{"formula": "Ca12RhCu11As12", "sg": "P-62m", "case": "(10-12) surface", "xc": "r2SCAN meta-GGA", "work function Φ [eV]": 3.76}
{"formula": "Ga2Ni2Ge", "sg": "P6_3/mmc, No. 194", "case": "(20-25) slab, without spin polarization", "xc": "r2SCAN meta-GGA", "work function Φ [eV]": 4.41}
{"formula": "CuZrGe", "sg": "Pnma, No. 62", "case": "(210) slab", "xc": "r2SCAN meta-GGA", "work function Φ [eV]": 4.25}
{"formula": "fcc Tl", "case": "(100) slab", "xc": "r2SCAN meta-GGA", "work function Φ [eV]": 3.52, "measured": "Tl (phase not stated): work function = 3.84 eV (polycrystal, not well substantiated, contact potential difference)"}
{"formula": "Zr6NaC2", "sg": "R-3m, No. 166", "case": "(0001) slab", "xc": "r2SCAN meta-GGA", "work function Φ [eV]": 3.11}
{"formula": "MgHfZr4N6", "sg": "C2/m", "case": "(101) surface", "xc": "r2SCAN meta-GGA", "work function Φ [eV]": 2.08}
{"formula": "ordered PdHg0.75Cd0.25", "sg": "I4/mmm, No. 139", "case": "(114) slab", "xc": "r2SCAN meta-GGA", "work function Φ [eV]": 4.58}
{"formula": "Heusler GaNbCo2", "case": "(331) slab", "xc": "r2SCAN meta-GGA", "work function Φ [eV]": 4.48}
{"formula": "Ti4N5", "sg": "I4/m", "case": "(001) surface", "xc": "r2SCAN meta-GGA", "work function Φ [eV]": 3.85}
{"formula": "VTiGe", "sg": "P4/nmm, No. 129", "case": "(111) slab", "xc": "r2SCAN meta-GGA", "work function Φ [eV]": 4.47}
{"formula": "RuNi2Ta", "sg": "Cmcm, No. 63", "case": "(001) slab", "xc": "r2SCAN meta-GGA", "work function Φ [eV]": 4.97}
{"formula": "Al4ZnNb10", "sg": "P2/m, No. 10", "case": "(21-3) slab", "xc": "r2SCAN meta-GGA", "work function Φ [eV]": 3.97}
{"formula": "ordered Hf0.4Zr0.2Ti0.4OsIrAl", "sg": "P4mm, No. 99", "case": "(110) slab", "xc": "r2SCAN meta-GGA", "work function Φ [eV]": 4.77}
{"formula": "CuPt2", "sg": "Pnma, No. 62", "case": "(013) slab", "xc": "r2SCAN+rVV10", "work function Φ [eV]": 5.52}
{"formula": "IrZrAs", "sg": "P6_3mc, No. 186", "case": "(10-10) slab", "xc": "r2SCAN meta-GGA", "work function Φ [eV]": 4.38}
{"formula": "Co4WZr", "sg": "F-43m, No. 216", "case": "(100) slab", "xc": "r2SCAN meta-GGA", "work function Φ [eV]": 4.43}
{"formula": "PdTb15P14", "sg": "I4/m, No. 87", "case": "(001) slab", "xc": "r2SCAN meta-GGA", "work function Φ [eV]": 3.65}
{"formula": "ScNi2Al", "sg": "Fm-3m", "case": "(110) surface, no spin", "xc": "r2SCAN meta-GGA", "work function Φ [eV]": 3.95}
{"formula": "SnMnFe2", "sg": "P4/mmm, No. 123", "case": "(221) slab", "xc": "r2SCAN meta-GGA", "work function Φ [eV]": 4.23}
{"formula": "CoSc3Sb2", "sg": "Pnma, No. 62", "case": "(013) slab", "xc": "r2SCAN meta-GGA", "work function Φ [eV]": 3.74}
{"formula": "SnSc4CsO2Te2", "sg": "P-3m1, No. 164", "case": "(10-10) slab", "xc": "r2SCAN meta-GGA", "work function Φ [eV]": 3.10}
{"formula": "Mg2Ir3Si", "sg": "P63/mmc", "case": "(0001) surface", "xc": "r2SCAN meta-GGA", "work function Φ [eV]": 3.72}
{"formula": "CoFe4", "sg": "I4/mmm, No. 139", "case": "(100) slab", "xc": "r2SCAN meta-GGA", "work function Φ [eV]": 3.75}
{"formula": "ZnFe3Ti2", "sg": "P-3m1, No. 164", "case": "(01-12) slab", "xc": "r2SCAN meta-GGA", "work function Φ [eV]": 3.47}